First-principles data

Compound; Space group; Functional; Remark; ΔH_mix relative to In2CrO6 (I-42m) and Sc2CrO6 (I-42m) [meV per atom]
ScInCrO6; Fmm2; LDA+U; doubtful: it includes the strain energy of another functional's geometry; 20.87